First-principles data

GGA-PBEsol predicts that H-type lanthanum disilicate (+0.75% axial strain in the [010] direction) has an ε(0) of 15. HISS predicts that TaNi (Pm-3m) (remark: without LO-TO splitting) has a highest-frequency Γ mode without LO–TO splitting of 32 cm^-1. r²SCAN predicts that Cu<sub>3</sub>AgCd<sub>2</sub>Si<sub>2</sub>Se<sub>8</sub> (C2) has an atomic volume of 23 A^3/atom. rev-vdW-DF2 gives alpha-mercury sulfide (under 1.5 GPa pressure) a reciprocal of the direction-averaged inverse hole effective mass of 1.188 m_e. HSE predicts that Ag<sub>2</sub>PdO<sub>2</sub> (Immm) (+1% equibiaxial strain in (010)) has a calculated band gap E<sub>g</sub> of 1.1 eV. mTASK predicts that V3PO7 (R3m) (spins parallel) has a magnetic moment per atom of 0.5 μB per atom. PBEsol+U+SOC predicts that LaEu<sub>2</sub>Al<sub>6</sub>Ge<sub>6</sub> (P-31m) has a mean density of states in a window of roughly ±0.4 eV centred on E<sub>F</sub> of 0.209 states/eV per atom, a largest atomic spin magnetic moment of 6.684 μB and a maximum magnitude of the site-projected orbital moment of 0.041 μB. r²SCAN predicts that NaBaHfNbO6 (F-43m) (remark: doubtful) has a reciprocal of the direction-averaged inverse hole effective mass of 1.480 m_e. r²SCAN predicts that Nb<sub>3</sub>Cu (Pm-3n) has a bulk modulus K of 177 GPa. BEEF-vdW gives rutile vanadium dioxide (P4<sub>2</sub>/mnm) (+1.5% [001]/[100] shear strain) a magnetic moment per atom of 0.3 μB per atom. vdW-DF-cx predicts that PNO<sub>2</sub>F<sub>6</sub> (C2/m) (under 1 GPa pressure) has an atomic volume of 11 A^3/atom. GGA-PBEsol predicts that ScAgLiAl (F-43m) has a mean density of states in a window of roughly ±0.2 eV centred on E<sub>F</sub> of 0.122 states/eV per atom, a Voigt–Reuss–Hill shear modulus of 53.93 GPa, an isotropic Young's modulus in the Voigt–Reuss–Hill (VRH) scheme of 132.8 GPa, an elastic constant C<sub>11</sub> of 121.8 GPa, an elastic constant C<sub>12</sub> of 62.72 GPa and an elastic constant C<sub>44</sub> of 80.66 GPa. GGA-PBEsol gives ordered Sn<sub>0.5</sub>Ge<sub>2.5</sub>Pb (Pmm2) an atomic volume of 28 A^3/atom. GGA-PBEsol predicts that Cd3MnS3Se (Amm2) (-1% biaxial strain in the (001) plane) has a largest atomic spin magnetic moment of 4.250 μB, a magnetocrystalline anisotropy energy (positive for an easy axis) of -0.001 meV atom⁻¹, a magnetocrystalline anisotropy constant K (K > 0 for an easy axis) of -0.009 MJ/m³, an orbital contribution to the magnetic moment of the most magnetic element of 0.003 μB, a total energy per atom referenced to zero strain of 0.754 meV atom⁻¹ and a ⟨σ<sub>∥</sub>⟩ (tension positive) of -0.479 GPa. HSE gives 4H-silicon carbide an elastic constant C<sub>33</sub> of 581.6 GPa, an elastic constant C<sub>44</sub> of 172.3 GPa, a Poisson's ratio ν<sub>H</sub> in the Hill approximation of 0.163, an empirically predicted hardness H<sub>V</sub> of 30.58 GPa, a longitudinal sound speed in the polycrystalline material of 12.46 km/s and a transverse wave speed c<sub>T</sub> in a polycrystalline solid of 7.901 km/s. When SiC (P63mc) is measured, the C33 is 565 GPa (hexagonal (4H, 6H), single crystal, one value given for both 4H and 6H), the C44 is 169 GPa (hexagonal (4H, 6H), single crystal, one value given for both 4H and 6H), the Poisson's ratio is 0.14 (4H), the Knoop hardness is 24.47 GPa (4-layer polytype, ceramic, 300 g load, mixed 4H/6H, powder with 0.22 wt% O) and the longitudinal speed of sound is 13.5 km/s (4H). When SiC (phase not stated) is measured, the transverse speed of sound is 7.74 km/s (ceramic, SiC-B grade, density 3.23 g/cm3). AM05 predicts that CsCdCoH6 (P312) (at 3 GPa) (remark: doubtful) has a reciprocal of the direction-averaged inverse hole effective mass of 7.621 m_e.